Computed values

Within r2SCAN with spin–orbit coupling, n-type carriers in Zr2CuGe4 (space group Cmcm) (remark: The undoped crystal's own electrons and holes change the coefficient by 10 μV/K or more up to 10²⁰ per cm³ at 300 K, up to 10²¹ at 600 K and up to 10²¹ at 900 K, and the second set's often at heavier doping and lower temperature too. Those values, of which some even have their sign reversed, hang on the overlap, and on giving electrons and holes the same relaxation time) is found to have an absolute Seebeck coefficient S(T = 600 K) at doping level N = 1e+18 cm⁻³ of 9 μV/K, an absolute Seebeck coefficient S(T = 600 K) at doping level N = 1e+19 cm⁻³ of 9 μV/K, an absolute Seebeck coefficient S(T = 600 K) at doping level N = 1e+20 cm⁻³ of 10 μV/K and an absolute Seebeck coefficient S(T = 600 K) at doping level N = 1e+21 cm⁻³ of 14 μV/K.
Within HSE06 with spin–orbit coupling, n-type carriers in Ba3Ta2S8 (space group P2/m) is found to have an absolute Seebeck coefficient S(T = 600 K) at doping level N = 1e+21 cm⁻³ of -18 μV/K.
Within HSE06 with spin–orbit coupling, n-type carriers in FePS (space group P21/c) is found to have an absolute Seebeck coefficient S(T = 600 K) at doping level N = 1e+18 cm⁻³ of -701 μV/K, an absolute Seebeck coefficient S(T = 600 K) at doping level N = 1e+19 cm⁻³ of -503 μV/K, an absolute Seebeck coefficient S(T = 600 K) at doping level N = 1e+20 cm⁻³ of -307 μV/K and an absolute Seebeck coefficient S(T = 600 K) at doping level N = 1e+21 cm⁻³ of -135 μV/K.
Within r2SCAN with spin–orbit coupling, n-type carriers in Sb2Te2Se (space group R3m) (remark: The undoped crystal's own electrons and holes change the coefficient by 10 μV/K or more up to 10¹⁸ per cm³ at 300 K, up to 10¹⁹ at 600 K and up to 10²⁰ at 900 K, and the second set's often at heavier doping and lower temperature too. Those values, of which some even have their sign reversed, hang on the gap, and on giving electrons and holes the same relaxation time. r2SCAN usually makes a gap too narrow. HSE06 gives these bands a gap of 0.28 eV) is found to have an absolute Seebeck coefficient S(T = 600 K) at doping level N = 1e+18 cm⁻³ of -20 μV/K.
Within HSE06 with spin–orbit coupling, valence-band holes in tr6-calcium disilicide is found to have an absolute Seebeck coefficient S(T = 600 K) at doping level N = 1e+21 cm⁻³ of -19 μV/K.
Valence-band holes in tetragonal potassium hydrogen fluoride was studied in HSE06 with spin–orbit coupling (remark: The holes are so heavy that they may hop rather than move in bands, which the calculation assumes), where its absolute Seebeck coefficient S(T = 600 K) at doping level N = 1e+18 cm⁻³ equals 917 μV/K, its absolute Seebeck coefficient S(T = 600 K) at doping level N = 1e+19 cm⁻³ equals 719 μV/K, its absolute Seebeck coefficient S(T = 600 K) at doping level N = 1e+20 cm⁻³ equals 520 μV/K and its absolute Seebeck coefficient S(T = 600 K) at doping level N = 1e+21 cm⁻³ equals 321 μV/K.
Within HSE06 with spin–orbit coupling, n-type carriers in 6H-cadmium(II) iodide (space group P3m1) is found to have an absolute Seebeck coefficient S(T = 600 K) at doping level N = 1e+18 cm⁻³ of -606 μV/K, an absolute Seebeck coefficient S(T = 600 K) at doping level N = 1e+19 cm⁻³ of -409 μV/K, an absolute Seebeck coefficient S(T = 600 K) at doping level N = 1e+20 cm⁻³ of -218 μV/K and an absolute Seebeck coefficient S(T = 600 K) at doping level N = 1e+21 cm⁻³ of -80 μV/K.
Valence-band holes in HoRh3C (space group Pm-3m) was studied in HSE06, where its absolute Seebeck coefficient S(T = 600 K) at doping level N = 1e+18 cm⁻³ equals 5 μV/K.
Within r2SCAN with spin–orbit coupling, valence-band holes in Sn2Sb2Te5 (space group P-3m1) (remark: The undoped crystal's own electrons and holes change the coefficient by 10 μV/K or more up to 10¹⁸ per cm³ at 300 K, up to 10¹⁹ at 600 K and up to 10²⁰ at 900 K, and the second set's often at heavier doping and lower temperature too. Those values hang on the gap, and on giving electrons and holes the same relaxation time. r2SCAN usually makes a gap too narrow. HSE06 gives these bands a gap of 0.15 eV) is found to have an absolute Seebeck coefficient S(T = 600 K) at doping level N = 1e+21 cm⁻³ of 65 μV/K.
Within HSE06 with spin–orbit coupling, holes in SrCuScS3 (space group Cmcm) is found to have an absolute Seebeck coefficient S(T = 600 K) at doping level N = 1e+18 cm⁻³ of 615 μV/K, an absolute Seebeck coefficient S(T = 600 K) at doping level N = 1e+19 cm⁻³ of 418 μV/K, an absolute Seebeck coefficient S(T = 600 K) at doping level N = 1e+20 cm⁻³ of 237 μV/K and an absolute Seebeck coefficient S(T = 600 K) at doping level N = 1e+21 cm⁻³ of 100 μV/K.
Valence-band holes in Cs2PbO3 (space group Cmcm) was studied in HSE06 with spin–orbit coupling, where its absolute Seebeck coefficient S(T = 600 K) at doping level N = 1e+21 cm⁻³ equals 120 μV/K.
Within HSE06 with spin–orbit coupling, valence-band holes in Cu2MgSiSeS3 (space group Cm) is found to have an absolute Seebeck coefficient S(T = 600 K) at doping level N = 1e+18 cm⁻³ of 718 μV/K, an absolute Seebeck coefficient S(T = 600 K) at doping level N = 1e+19 cm⁻³ of 520 μV/K, an absolute Seebeck coefficient S(T = 600 K) at doping level N = 1e+20 cm⁻³ of 330 μV/K and an absolute Seebeck coefficient S(T = 600 K) at doping level N = 1e+21 cm⁻³ of 167 μV/K.
Valence-band holes in zinc(II) sulfide (space group P63mc) was studied in r2SCAN with spin–orbit coupling, where its absolute Seebeck coefficient S(T = 600 K) at doping level N = 1e+18 cm⁻³ equals 676 μV/K and its absolute Seebeck coefficient S(T = 600 K) at doping level N = 1e+19 cm⁻³ equals 478 μV/K.
N-type carriers in TlHgAsS3 (space group Cmce) was studied in HSE06 with spin–orbit coupling, where its absolute Seebeck coefficient S(T = 600 K) at doping level N = 1e+21 cm⁻³ equals -97 μV/K.
N-type carriers in hexagonal GST-225 (space group P-3m1) was studied in r2SCAN with spin–orbit coupling (remark: The undoped crystal's own electrons and holes change the coefficient by 10 μV/K or more up to 10¹⁸ per cm³ at 300 K, up to 10¹⁹ at 600 K and up to 10²⁰ at 900 K, and the second set's often at heavier doping and lower temperature too. Those values, of which some even have their sign reversed, hang on the gap, and on giving electrons and holes the same relaxation time. r2SCAN usually makes a gap too narrow. HSE06 gives these bands a gap of 0.25 eV), where its absolute Seebeck coefficient S(T = 600 K) at doping level N = 1e+18 cm⁻³ equals 62 μV/K, its absolute Seebeck coefficient S(T = 600 K) at doping level N = 1e+19 cm⁻³ equals -124 μV/K, its absolute Seebeck coefficient S(T = 600 K) at doping level N = 1e+20 cm⁻³ equals -164 μV/K and its absolute Seebeck coefficient S(T = 600 K) at doping level N = 1e+21 cm⁻³ equals -106 μV/K.
Within HSE06 with spin–orbit coupling, n-type carriers in hexagonal lanthanum(III) chloride is found to have an absolute Seebeck coefficient S(T = 600 K) at doping level N = 1e+18 cm⁻³ of -620 μV/K, an absolute Seebeck coefficient S(T = 600 K) at doping level N = 1e+19 cm⁻³ of -422 μV/K, an absolute Seebeck coefficient S(T = 600 K) at doping level N = 1e+20 cm⁻³ of -231 μV/K and an absolute Seebeck coefficient S(T = 600 K) at doping level N = 1e+21 cm⁻³ of -89 μV/K.
Within HSE06 with spin–orbit coupling, valence-band holes in double perovskite Ca2GaTaO6 (remark: The holes are so heavy that they may hop rather than move in bands, which the calculation assumes) is found to have an absolute Seebeck coefficient S(T = 600 K) at doping level N = 1e+18 cm⁻³ of 878 μV/K, an absolute Seebeck coefficient S(T = 600 K) at doping level N = 1e+19 cm⁻³ of 679 μV/K, an absolute Seebeck coefficient S(T = 600 K) at doping level N = 1e+20 cm⁻³ of 481 μV/K and an absolute Seebeck coefficient S(T = 600 K) at doping level N = 1e+21 cm⁻³ of 286 μV/K.
Within HSE06 with spin–orbit coupling, electrons in alpha-ZnP2 (space group P43212) is found to have an absolute Seebeck coefficient S(T = 600 K) at doping level N = 1e+18 cm⁻³ of -610 μV/K, an absolute Seebeck coefficient S(T = 600 K) at doping level N = 1e+19 cm⁻³ of -412 μV/K, an absolute Seebeck coefficient S(T = 600 K) at doping level N = 1e+20 cm⁻³ of -218 μV/K and an absolute Seebeck coefficient S(T = 600 K) at doping level N = 1e+21 cm⁻³ of -76 μV/K.
Within HSE06 with spin–orbit coupling, valence-band holes in BaBiO2I (space group Cmcm) is found to have an absolute Seebeck coefficient S(T = 600 K) at doping level N = 1e+18 cm⁻³ of 746 μV/K, an absolute Seebeck coefficient S(T = 600 K) at doping level N = 1e+19 cm⁻³ of 548 μV/K, an absolute Seebeck coefficient S(T = 600 K) at doping level N = 1e+20 cm⁻³ of 351 μV/K and an absolute Seebeck coefficient S(T = 600 K) at doping level N = 1e+21 cm⁻³ of 171 μV/K.
Within HSE06 with spin–orbit coupling, valence-band holes in InAsTe3 (space group P21/m) is found to have an absolute Seebeck coefficient S(T = 600 K) at doping level N = 1e+19 cm⁻³ of 0 μV/K.
Valence-band holes in Sn3As2Te2S4 (space group R-3m) was studied in r2SCAN with spin–orbit coupling (remark: The undoped crystal's own electrons and holes change the coefficient by 10 μV/K or more up to 10¹⁸ per cm³ at 300 K, up to 10¹⁹ at 600 K and up to 10²⁰ at 900 K, and the second set's often at heavier doping and lower temperature too. Those values hang on the gap, and on giving electrons and holes the same relaxation time. r2SCAN usually makes a gap too narrow. HSE06 gives these bands a gap of 0.18 eV), where its absolute Seebeck coefficient S(T = 600 K) at doping level N = 1e+21 cm⁻³ equals 72 μV/K.
Holes in Sc2Te3 (space group Fddd) was studied in r2SCAN with spin–orbit coupling (remark: The undoped crystal's own electrons and holes change the coefficient by 10 μV/K or more up to 10¹⁹ per cm³ at 300 K, up to 10²⁰ at 600 K and up to 10²⁰ at 900 K, and the second set's often at heavier doping and lower temperature too. Those values, of which some even have their sign reversed, hang on the overlap, and on giving electrons and holes the same relaxation time. r2SCAN can close a real gap. HSE06 gives these bands a gap of 0.26 eV), where its absolute Seebeck coefficient S(T = 600 K) at doping level N = 1e+19 cm⁻³ equals 4 μV/K.
Within HSE06 with spin–orbit coupling, holes in rhombohedral Bi2Se3 (space group R-3m) is found to have an absolute Seebeck coefficient S(T = 600 K) at doping level N = 1e+18 cm⁻³ of -3 μV/K.
Holes in CoAuS2 (space group P63/mmc) was studied in r2SCAN with spin–orbit coupling (remark: The undoped crystal's own electrons and holes change the coefficient by 10 μV/K or more up to 10¹⁹ per cm³ at 600 K and up to 10²⁰ at 900 K, and the second set's often at heavier doping and lower temperature too. Those values, of which some even have their sign reversed, hang on the gap, and on giving electrons and holes the same relaxation time. r2SCAN usually makes a gap too narrow. HSE06 gives these bands a gap of 1.17 eV), where its absolute Seebeck coefficient S(T = 600 K) at doping level N = 1e+18 cm⁻³ equals -88 μV/K and its absolute Seebeck coefficient S(T = 600 K) at doping level N = 1e+21 cm⁻³ equals 93 μV/K.
Electrons in elpasolite Cs2NaLaCl6 (space group Fm-3m) was studied in HSE06 with spin–orbit coupling, where its absolute Seebeck coefficient S(T = 600 K) at doping level N = 1e+18 cm⁻³ equals -724 μV/K, its absolute Seebeck coefficient S(T = 600 K) at doping level N = 1e+19 cm⁻³ equals -526 μV/K, its absolute Seebeck coefficient S(T = 600 K) at doping level N = 1e+20 cm⁻³ equals -330 μV/K and its absolute Seebeck coefficient S(T = 600 K) at doping level N = 1e+21 cm⁻³ equals -153 μV/K.
Within HSE06 with spin–orbit coupling, valence-band holes in Zn4P6N12Te (space group I-43m) is found to have an absolute Seebeck coefficient S(T = 600 K) at doping level N = 1e+18 cm⁻³ of 798 μV/K, an absolute Seebeck coefficient S(T = 600 K) at doping level N = 1e+19 cm⁻³ of 599 μV/K, an absolute Seebeck coefficient S(T = 600 K) at doping level N = 1e+20 cm⁻³ of 401 μV/K and an absolute Seebeck coefficient S(T = 600 K) at doping level N = 1e+21 cm⁻³ of 200 μV/K.
Valence-band holes in lanthanum oxynitrate (space group Pcca) was studied in HSE06 with spin–orbit coupling, where its absolute Seebeck coefficient S(T = 600 K) at doping level N = 1e+18 cm⁻³ equals 826 μV/K, its absolute Seebeck coefficient S(T = 600 K) at doping level N = 1e+19 cm⁻³ equals 628 μV/K, its absolute Seebeck coefficient S(T = 600 K) at doping level N = 1e+20 cm⁻³ equals 429 μV/K and its absolute Seebeck coefficient S(T = 600 K) at doping level N = 1e+21 cm⁻³ equals 229 μV/K.
Within HSE06 with spin–orbit coupling, electrons in Ca2Sc2Si2O (space group I4/mmm) is found to have an absolute Seebeck coefficient S(T = 600 K) at doping level N = 1e+18 cm⁻³ of 5 μV/K, an absolute Seebeck coefficient S(T = 600 K) at doping level N = 1e+19 cm⁻³ of 2 μV/K, an absolute Seebeck coefficient S(T = 600 K) at doping level N = 1e+20 cm⁻³ of -24 μV/K and an absolute Seebeck coefficient S(T = 600 K) at doping level N = 1e+21 cm⁻³ of -37 μV/K.
Within r2SCAN with spin–orbit coupling, n-type carriers in Li2B6O9F2 (space group Cc) is found to have an absolute Seebeck coefficient S(T = 600 K) at doping level N = 1e+21 cm⁻³ of -27 μV/K.
Within r2SCAN with spin–orbit coupling, valence-band holes in Bi4GeSe7 (space group P-3m1) (remark: The undoped crystal's own electrons and holes change the coefficient by 10 μV/K or more up to 10¹⁸ per cm³ at 300 K, up to 10¹⁹ at 600 K and up to 10²⁰ at 900 K, and the second set's often at heavier doping and lower temperature too. Those values, of which some even have their sign reversed, hang on the gap, and on giving electrons and holes the same relaxation time. r2SCAN usually makes a gap too narrow. HSE06 gives these bands a gap of 0.23 eV) is found to have an absolute Seebeck coefficient S(T = 600 K) at doping level N = 1e+18 cm⁻³ of -11 μV/K.
Valence-band holes in PZT 80/20 (space group Cm) was studied in HSE06 with spin–orbit coupling, where its absolute Seebeck coefficient S(T = 600 K) at doping level N = 1e+18 cm⁻³ equals 628 μV/K, its absolute Seebeck coefficient S(T = 600 K) at doping level N = 1e+19 cm⁻³ equals 431 μV/K, its absolute Seebeck coefficient S(T = 600 K) at doping level N = 1e+20 cm⁻³ equals 243 μV/K and its absolute Seebeck coefficient S(T = 600 K) at doping level N = 1e+21 cm⁻³ equals 101 μV/K.
Within HSE06 with spin–orbit coupling, holes in Ta2NiSe7 (space group C2/m) is found to have an absolute Seebeck coefficient S(T = 600 K) at doping level N = 1e+18 cm⁻³ of -2 μV/K and an absolute Seebeck coefficient S(T = 600 K) at doping level N = 1e+20 cm⁻³ of 6 μV/K.